## Fe3Pd in Pm-3n, no. 223
r2SCAN results
density: 8.71 g/cm³
energy above competing phases: 64 meV/atom
cohesive energy: 4.53 eV/atom
states at Fermi level: 0.60 per eV per atom

## Ti2Ru5B3 in Pnma, no. 62
r2SCAN results
density: 8.95 g/cm³
cohesive energy: 6.56 eV/atom
states at Fermi level: 0.38 per eV per atom